ordered Si2.5Ge0.5P4 (Pm) by DFT (PBE) -> E_f 0.02 eV per atom
Ge3Hf3N8 (R3) by vdW-DF2 (remark: doubtful: it includes the strain energy of another functional's geometry) -> E_f -0.80 eV per atom
tungsten disilicide (P6/mmm) by PET-OMAD-S (machine-learned potential) -> E_f 0.25 eV per atom [experiment: WSi2 (tetragonal, I4/mmm): formation enthalpy -22.4 kcal/mol]
ordered Zr0.25Ti0.75N (C2/m) by r2SCAN meta-GGA (remark: doubtful: it includes the strain energy of another functional's geometry) -> E_f -1.90 eV per atom
NiZnO2 (R-3m) by DFT-LDA (remark: doubtful: it includes the strain energy of another functional's geometry) -> E_f -1.33 eV per atom
AgPt (Pm-3m) by PET-OMat-S (machine-learned potential) -> E_f 0.16 eV per atom
Cu3ZnS4 (P4mm) by PET-OMat-S (machine-learned potential) (remark: doubtful: it includes the strain energy of another functional's geometry) -> E_f -0.01 eV per atom
ordered TaGe0.5Sn0.5 (P-6m2) by DFT (PBE) (remark: doubtful: it includes the strain energy of another functional's geometry) -> E_f 1.19 eV per atom
PtMo (P-3m1) by SevenNet-l3i5 (machine-learned potential) -> E_f 0.05 eV per atom
Au2AgSn3 (R-3c) by DFT (PBE) -> E_f -0.06 eV per atom
PdPtTeSe3 (Pc) by rev-vdW-DF2 -> E_f -0.23 eV per atom
Ni2PdRuSi4 (Pm) by SevenNet-0 (machine-learned potential) -> E_f -0.56 eV per atom